DFT results

amorphous In-Ga-Zn-O (In:Ga:Zn = 2:2:1), O atom (bonded to 4 In; to 3 In without the defect; 3.24 Å from the defect) at interstitial H (charge +1; as a hydroxyl; nearest metals In at 2.7 Å, Zn at 2.9 Å, In at 3.0 Å, Zn at 3.0 Å and In at 3.0 Å)
functional: HSE06 on r2SCAN geometries
remark: such values missed their lab check; a learned potential made the glass; includes a lasting rearrangement of the glass
oxygen-17 quadrupolar coupling C_Q: 2.70 MHz

amorphous In-Ga-Zn-O (In:Ga:Zn = 1:1:4), O atom (bonded to 1 In and 3 Zn; 2.95 Å from the defect) at an O vacancy holding one H (charge -1; as H on metal; the missing O was bonded to 1 Ga and 2 Zn; nearest metals Ga at 1.6 Å, Zn at 1.7 Å, Zn at 2.3 Å, Zn at 3.1 Å and Zn at 3.2 Å)
functional: LAK on r2SCAN geometries
remark: such values missed their lab check; a learned potential made the glass; metals trap two of the electrons, and in HSE06 such forms are almost never as stable as charge +1; the sign means little, as η is near 1
oxygen-17 quadrupolar coupling C_Q: 2.14 MHz

amorphous Ga-Zn oxide (Ga:Zn = 5:1), O atom (bonded to 2 Ga and 1 Zn at 1.81 to 1.94 Å) (the lower in coupling of 2 such), defect-free, quenched sample 5
functional: r2SCAN
remark: such values missed their lab check; a learned potential made the glass; the sign means little, as η is near 1
oxygen-17 quadrupolar coupling C_Q: 4.86 MHz
electric field gradient asymmetry parameter: 0.95

amorphous Ga$_2$O$_3$, O atom (bonded to 3 Ga at 1.81 to 1.95 Å), undefected host, quenched structure no. 5
functional: HSE06 on r2SCAN geometries
remark: such values missed their lab check; a learned potential made the glass
oxygen-17 quadrupolar coupling C_Q: 4.15 MHz

amorphous In-Ga-Zn-O (In:Ga:Zn = 1:3:6), O atom (bonded to 1 In, 1 Ga and 2 Zn; 3.70 Å from the defect) at an O vacancy (charge 0; the missing O was bonded to 1 Ga and 3 Zn; nearest metals Zn at 1.7 Å, Zn at 1.7 Å, Zn at 1.9 Å, Ga at 2.1 Å and Ga at 3.3 Å)
functional: LAK on r2SCAN geometries
remark: such values missed their lab check; a learned potential made the glass
oxygen-17 quadrupolar coupling C_Q: 2.90 MHz

amorphous In-Ga mixed oxide with a molar In-to-Ga ratio of 2:1, O atom (bonded to 1 In and 2 Ga; 2.93 Å from the defect) at an O vacancy (charge 0; the missing O was bonded to 1 In and 2 Ga; nearest metals Ga at 1.5 Å, In at 2.1 Å, Ga at 2.1 Å, In at 3.0 Å and In at 3.5 Å)
functional: LAK on r2SCAN geometries
remark: such values missed their lab check; a learned potential made the glass
oxygen-17 quadrupolar coupling C_Q: 5.51 MHz

amorphous In-Ga-Zn oxide (In:Ga:Zn = 2:3:1), O atom (bonded to 3 Ga at 1.87 to 1.98 Å), defect-free, quenched sample 5
functional: r2SCAN
remark: such values missed their lab check; a learned potential made the glass
oxygen-17 quadrupolar coupling C_Q: 3.95 MHz
electric field gradient asymmetry parameter: 0.20

amorphous In-Zn oxide (In:Zn = 2:1), O atom (bonded to 2 In and 2 Zn; to 2 In and 1 Zn without the defect; 3.48 Å from the defect) at interstitial H (charge -1; as a hydroxyl; nearest metals Zn at 2.5 Å, In at 2.5 Å, Zn at 2.5 Å, In at 2.9 Å and Zn at 3.1 Å)
functional: HSE06 on r2SCAN geometries
remark: such values missed their lab check; a learned potential made the glass; it may ionize in a larger cell; metals trap two of the electrons, and in HSE06 such forms are almost never as stable as charge +1
oxygen-17 quadrupolar coupling C_Q: -4.59 MHz

amorphous In-Ga mixed oxide with a molar In-to-Ga ratio of 1:5, O atom (bonded to 4 Ga; 2.56 Å from the defect) at interstitial H (charge +1; as a hydroxyl; nearest metals Ga at 2.3 Å, Ga at 2.5 Å, Ga at 2.5 Å, Ga at 2.7 Å and Ga at 3.2 Å)
functional: HSE06 on r2SCAN geometries
remark: such values missed their lab check; a learned potential made the glass
oxygen-17 quadrupolar coupling C_Q: -3.30 MHz

amorphous In-Zn mixed oxide with a molar In-to-Zn ratio of 1:2, O atom (bonded to 2 In and 2 Zn at 1.93 to 2.35 Å), undefected host, quenched structure no. 4
functional: r2SCAN
remark: such values missed their lab check; a learned potential made the glass
oxygen-17 quadrupolar coupling C_Q: 1.94 MHz
electric field gradient asymmetry parameter: 0.49

amorphous In-Zn mixed oxide with a molar In-to-Zn ratio of 1:1, O atom (bonded to 4 In at 2.08 to 2.44 Å), undefected host, quenched structure no. 7
functional: r2SCAN
remark: such values missed their lab check; a learned potential made the glass
oxygen-17 quadrupolar coupling C_Q: -2.12 MHz
electric field gradient asymmetry parameter: 0.62

amorphous In-Ga-Zn-O (In:Ga:Zn = 1:3:2), O atom (bonded to 1 In, 1 Ga and 1 Zn; 3.52 Å from the defect) at an O vacancy with one H 2.6 Å away (charge -1; as H on metal; the missing O was bonded to 1 Ga and 3 Zn; the metals nearest to the vacant site are Ga at 1.5 Å, Zn at 1.7 Å, Zn at 1.8 Å, Zn at 3.0 Å and Ga at 3.3 Å)
functional: HSE06 on r2SCAN geometries
remark: such values missed their lab check; a learned potential made the glass; metals trap two of the electrons, and in HSE06 such forms are almost never as stable as charge +1
oxygen-17 quadrupolar coupling C_Q: 5.18 MHz